Calculated properties

Task: estimate the r2SCAN result for RbTbS₂ [R-3m].
Answer: ρ_calc 4.64 g/cm³ and E_hull (compound itself excluded from the hull) -197 meV per atom

Q: What does r2SCAN give for Zr6RuSn2 [P-62m]?
A: The ρ_calc is 7.47 g/cm³, the E_hull (compound itself excluded from the hull) is 29 meV per atom, the cohesive energy of the solid is 5.72 eV atom⁻¹ and the N(EF) is 1.13 per eV per atom.

Task: estimate the r2SCAN result for Ba5Ta2O9(O2) [Cmcm].
Answer: ρ_calc 6.98 g/cm³ and cohesive energy of the solid 6.23 eV atom⁻¹

Q: What does r²SCAN+rVV10 give for KBaInP₂ [Pbcm]?
A: The ρ_calc is 3.82 g/cm³, the E_hull (compound itself excluded from the hull) is 35 meV per atom and the cohesive energy of the solid is 3.37 eV atom⁻¹.

Task: estimate the r²SCAN+rVV10 result for BSe [R-3m].
Answer: ρ_calc 4.59 g/cm³, E_hull (compound itself excluded from the hull) 12 meV per atom and cohesive energy of the solid 4.73 eV atom⁻¹

Task: estimate the r2SCAN result for La6WO12 [R-3].
Answer: ρ_calc 6.59 g/cm³, E_hull (compound itself excluded from the hull) -14 meV per atom and cohesive energy of the solid 6.96 eV atom⁻¹

Q: What does r2SCAN give for Zr6Os4Hg3 [I4/mmm]?
A: The ρ_calc is 12.69 g/cm³, the E_hull (compound itself excluded from the hull) is 29 meV per atom, the cohesive energy of the solid is 5.66 eV atom⁻¹ and the N(EF) is 0.56 per eV per atom.

Q: What does r²SCAN+rVV10 give for Zr3Ni2CuSn3 [Imm2]?
A: The ρ_calc is 7.82 g/cm³, the E_hull (compound itself excluded from the hull) is 27 meV per atom, the cohesive energy of the solid is 5.34 eV atom⁻¹ and the N(EF) is 0.29 per eV per atom.

Task: estimate the r2SCAN result for TlCa3InTe4 [P4/nmm].
Answer: ρ_calc 5.41 g/cm³, E_hull (compound itself excluded from the hull) 80 meV per atom, cohesive energy of the solid 3.52 eV atom⁻¹ and N(EF) 0.22 per eV per atom

Task: estimate the PBEsol result for Ca2CuAl2Si3 [P3m1].
Answer: ρ_calc 2.89 g/cm³, E_hull (compound itself excluded from the hull) 84 meV per atom and N(EF) 0.35 per eV per atom

Task: estimate the r2SCAN result for Mo₆Os₇Ir₂N₃ [Pmm2].
Answer: ρ_calc 16.62 g/cm³, E_hull (compound itself excluded from the hull) 33 meV per atom, cohesive energy of the solid 6.89 eV atom⁻¹ and N(EF) 0.40 per eV per atom

Task: estimate the r²SCAN+rVV10 result for Sr₉Bi₂Te₆ [Cmc2₁].
Answer: ρ_calc 4.98 g/cm³, E_hull (compound itself excluded from the hull) 45 meV per atom and cohesive energy of the solid 3.93 eV atom⁻¹

Task: estimate the r2SCAN result for La₂Pt [Pnma].
Answer: ρ_calc 9.04 g/cm³, E_hull (compound itself excluded from the hull) 16 meV per atom, cohesive energy of the solid 5.41 eV atom⁻¹ and N(EF) 1.01 per eV per atom

Q: What does r²SCAN+rVV10 give for Rb₃VOSe₃ [Pnma]?
A: The ρ_calc is 3.85 g/cm³, the E_hull (compound itself excluded from the hull) is 1 meV per atom and the cohesive energy of the solid is 3.87 eV atom⁻¹.

Q: What does r²SCAN+rVV10 give for HgTe [Pmmn]?
A: The ρ_calc is 8.04 g/cm³, the E_hull (compound itself excluded from the hull) is 23 meV per atom and the cohesive energy of the solid is 1.76 eV atom⁻¹.
When HgTe (F-43m) is measured, the density is 8.17 g/cm³ and the cohesive energy is 1.6 eV per atom (298 K).

Q: What does r²SCAN+rVV10 give for Ag2In2TeS3 [C2]?
A: The ρ_calc is 5.29 g/cm³, the E_hull (compound itself excluded from the hull) is 43 meV per atom and the cohesive energy of the solid is 3.40 eV atom⁻¹.